DFT results

DFT (PBE) run on YScSi2O7 (C2) finished: formation energy = -3.15 eV/atom
SCAN run on SiO2 (P6222) (remark: doubtful: it includes the strain energy of another functional's geometry) finished: formation energy = -3.08 eV/atom [expt.: SiO2 (alpha quartz, P3121): formation enthalpy -910.94 kJ/mol]
DFT (PBEsol) run on HgPbSTe (No. 160) finished: formation energy = -0.22 eV/atom
revTPSS run on Ba2ZrTiO6 (P4mm) (remark: doubtful: it includes the strain energy of another functional's geometry) finished: formation energy = -3.21 eV/atom
PBE+D3(BJ) run on GaAl₅P₃Sb₃ (No. 8) (remark: doubtful: it includes the strain energy of another functional's geometry) finished: formation energy = -0.24 eV/atom
RPBE run on AuGaAl (No. 166) (remark: doubtful: it includes the strain energy of another functional's geometry) finished: formation energy = -0.23 eV/atom
PET-OMAD-S (machine-learned potential) run on SiGe₂ (No. 164) finished: formation energy = 0.01 eV/atom
DFT (PBEsol) run on L10 NiCu (No. 123) finished: formation energy = 0.05 eV/atom
revPBE run on PbCd₅Se₆ (No. 156) (remark: doubtful: it includes the strain energy of another functional's geometry) finished: formation energy = -0.59 eV/atom
DFT (PBE) run on CoH₃ (No. 167) finished: formation energy = 0.30 eV/atom
DFT (LDA) run on Sc₂Ga₂YN₅ (No. 119) (remark: doubtful: it includes the strain energy of another functional's geometry) finished: formation energy = -1.42 eV/atom
r2SCAN+D3(BJ) run on H4MgZnO4 (C2/m) finished: formation energy = -1.59 eV/atom
DFT (PBE) run on Re2SeTe3 (P3m1) (remark: doubtful: it includes the strain energy of another functional's geometry) finished: formation energy = 0.24 eV/atom
rev-vdW-DF2 run on SbB₂N₃ (No. 42) finished: formation energy = -0.21 eV/atom
rSCAN run on SrPbSn2O6 (Pmm2) (remark: doubtful: it includes the strain energy of another functional's geometry) finished: formation energy = -2.08 eV/atom
MACE-MPA-0 (machine-learned potential) run on WCo₅ (No. 47) finished: formation energy = 0.08 eV/atom
DFT (PBEsol) run on GdRu₂Pb₂ (No. 139) finished: formation energy = 0.19 eV/atom
DFT (PBEsol) run on ordered Sc₀.₅Al₀.₂₅In₀.₂₅N (No. 8) finished: formation energy = -1.22 eV/atom
BLYP run on BiIn₃O₆ (No. 146) finished: formation energy = -1.41 eV/atom
PET-OMat-S (machine-learned potential) run on InGa₂As₂Sb (No. 44) finished: formation energy = -0.21 eV/atom
PBE+D3(BJ) run on ZrSn₂SSe₅ (No. 156) finished: formation energy = -0.75 eV/atom
PET-OMat-S (machine-learned potential) run on ordered Hf₀.₂₅Zr₀.₇₅N (No. 65) finished: formation energy = -1.82 eV/atom
DFT (PBE) run on ZrTa₂C₃ (No. 15) finished: formation energy = -0.77 eV/atom
DFT (PBE) run on In₂Hf₂O₇ (No. 12) (remark: doubtful: it includes the strain energy of another functional's geometry) finished: formation energy = -2.50 eV/atom